With rev-vdW-DF2, we obtain for substitutional Pd at the Co site 4.1 Å below the Al/Co-terminated CoAl(110) surface (remark: this method missed its lab check on pure metals) a substitution energy ΔE_sub (Pd source: solid Pd, Co sink: bulk ferromagnetic Co) of -0.16 eV.
With r2SCAN+rVV10 on rescaled rev-vdW-DF2 geometries, we obtain for Zr in place of one Rh atom in the top plane of the Rh(110) surface (remark: the same calculation in rev-vdW-DF2 missed its lab check on pure metals) a substitutional energy of Zr at the Rh site (μ_Zr and μ_Rh from the pure solids) of -2.99 eV and a seg. energy (ref. like site at depth 5.2 Å, negative favors this site) of -0.66 eV.
With RPBE on r2SCAN geometries, we obtain for palladium in place of an tungsten atom in amorphous Ni55W45 (mean over sites) (remark: not checked against measurements; a learned potential made the glass; only 1 site gave a value) a substitution energy relative to bulk Pd and bulk W of 0.28 eV.
With BEEF-vdW on rescaled rev-vdW-DF2 geometries, we obtain for Ag in place of one Ti atom 1.0 Å below the Si-terminated C49-TiSi2(021) surface (axes a < c < b, Ag relaxes off the site) (remark: the same calculation in rev-vdW-DF2 missed its lab check on pure metals; the real surface would probably be partly covered by its own adatoms) a substitutional energy of Ag at the Ti site (μ_Ag and μ_Ti from the pure solids) of 2.46 eV and a seg. energy (ref. like site at depth 4.5 Å, negative favors this site) of -1.92 eV.
Calculations on substitutional Sc at a lattice site 2.3 Å below the stepped Ru(10-15) surface with RPBE on rescaled rev-vdW-DF2 geometries (remark: the same calculation in rev-vdW-DF2 missed its lab check on pure metals) yield a substitutional energy of Sc at the Ru site (μ_Sc and μ_Ru from the pure solids) of -0.62 eV and a seg. energy (ref. like site at depth 3.9 Å, negative favors this site) of -0.18 eV.
Calculations on Nb in place of one Rh atom 2.3 Å below the Al/Rh-terminated RhAl(110) surface with r2SCAN+rVV10 on rescaled rev-vdW-DF2 geometries (remark: the same calculation in rev-vdW-DF2 missed its lab check on pure metals) yield a substitutional energy of Nb at the Rh site (μ_Nb and μ_Rh from the pure solids) of 2.62 eV and a seg. energy (ref. like site at depth 4.3 Å, negative favors this site) of -0.86 eV.
Calculations on Ir substituting for one W atom at a depth of 3.1 Å in W(100) with r2SCAN+rVV10 on rescaled rev-vdW-DF2 geometries (remark: the same calculation in rev-vdW-DF2 missed its lab check on pure metals) yield a substitutional energy of Ir at the W site (μ_Ir and μ_W from the pure solids) of 1.05 eV and a seg. energy (ref. like site at depth 4.6 Å, negative favors this site) of 0.52 eV.
With BEEF-vdW on rescaled rev-vdW-DF2 geometries, we obtain for substitutional Ag at the Ti site 3.1 Å below the Si/Ti-terminated TiSi(210) surface (axes b < c < a) (remark: the same calculation in rev-vdW-DF2 missed its lab check on pure metals) a substitutional energy of Ag at the Ti site (μ_Ag and μ_Ti from the pure solids) of 3.12 eV and a seg. energy (ref. like site at depth 5.1 Å, negative favors this site) of -0.27 eV.